Te-doped 4H-SiC (P6₃mc, 3.0×10²¹ cm⁻³, 6.25% of Si sites substituted), periodic array of neutral dopants, site beside 4 C (quasi-cubic), at the undoped r2SCAN lattice, site symmetry m, no spin-orbit coupling; LAK on r2SCAN geometries (remark: not checked against measurements; its carriers are neither clearly free nor bound); calculated mean energy of the Te p level in the gap (above the valence band edge): 2.35 eV; calculated bottom of the Te p level in the gap (above the valence band edge): 1.52 eV; calculated top of the Te p level in the gap (above the valence band edge): 2.81 eV; occupancy of the Te p level in the band gap: 94 %; share on Te of the Te p level in the gap: 36 %